Simulation summary

crystal & system & method & remark & log10(r_net / s⁻¹) per site at 250 °C, competing reactions neglected & log10(r_net / s⁻¹) per site at 400 °C, competing reactions neglected & log10(r_net / s⁻¹) per site at 550 °C, competing reactions neglected \\
\hline
amorphous InGaZnO4 with 6.9 OH per nm² & reaction [C6H6N]* + MoO2Cl2 → Cl* + [C6H6N]MoO2Cl at a full inhibitor layer of aniline (bound by aniline + OH* → C6H6N* + H2O; 4.3 per nm²), 1.16 nm² cell, gas at 10 Pa & transition-state theory on optB88-vdW//r2SCAN+rVV10 & not checked against measurements; from a constrained structure, not a true saddle; one patch of a glass that a learned potential made; the slab has a lower form; with estimated vibrations & -1.5 & -1.2 & -0.9 \\